First-principles data

BaCuTe2O7 in Ama2, (010) surface, ending in Ba over 2 O, from the bulk band edges by HSE06 hybrid DFT => electron affinity 2.02 eV
HfS2 in P21/m, (001) surface, ending in S over Hf, from the bulk band edges by r2SCAN meta-GGA => electron affinity 5.44 eV